According to r2SCAN+rVV10, a 3-atom Nb cluster on TiN(111) terminated by a complete NH layer at the positions of the next N layer (remark: an idealized termination; this method missed its lab check; reactions weren't searched for, so a lower one may exist) has an energy of the configuration with broken surface bonds relative to the lowest-energy intact one of -5.14 eV.

According to r2SCAN+rVV10, a 2-atom platinum cluster on oxygen-covered W(110) (1/2 monolayer, three-fold hollows, 2×1) (remark: this method missed its lab check; reactions weren't searched for, so a lower one may exist) has an energy of the configuration with broken surface bonds relative to the lowest-energy intact one of -0.23 eV.